First-principles data

Within r²SCAN, FeGeMn in P-3m1 is found to have a magnetization M of 0.56 μB per atom. Within r²SCAN, Ba2Gd2O5 in P4mm is found to have a magnetization M of 0.00 μB per atom.